Computed values

crystal, space group, functional, energy of formation [eV per atom]
PtGdP, "P6̄m2, No. 187", r²SCAN, -1.5
Co3Ni2Be4P, R-3m, r²SCAN, -0.3
Al₅Mg₂₄, "I4̄3m, No. 217", GGA-PBEsol, 0.1
CuFeO₅As, "C2/c, No. 15", r²SCAN+rVV10, -1.3
Cs2AgNiF6, Pmma, r²SCAN+U, -2.3
CsFe2F5, I4/mmm, r²SCAN+U, -2.5
delafossite CuTaN2, R-3m, HSE, -0.6
Se₁₈Br₂, "C2, No. 5", r²SCAN+rVV10, 0.0